First-principles data

* densified form of amorphous SiO$_2$, reaction Si-O + H2 → Si-H + H-O of one molecule with one Si-O bond, at one 1.65 Å bond picked for a low transition state, with the attacked Si bonded to 4 O, and the leaving O to 2 Si at an angle of 124° to the bond, at the transition state: r2SCAN+rVV10 (remark: the glass is a bond-switching model) q$_{Bader}$(attacked Si) 3.20 e, Bader charge on the leaving O atom -1.54 e, Bader charge on the attacking H atom of the molecule -0.55 e, transferred-H Bader charge 0.52 e
* gallium monoarsenide (GaAs), defect pair of Sn replacing Ga and O replacing As (SnGa–OAs), in its lowest form at each charge: DD-r2SCAN lowest eigenvalue of the elastic dipole tensor in charge state 0 (positive for lattice expansion) -10.2 eV, second-largest principal component of the elastic dipole tensor for charge state 0 (positive if the defect expands the lattice) -10.2 eV, highest principal component of the elastic dipole tensor, P$_{max}$ (charge state 0, positive for expansion of the host) 5.4 eV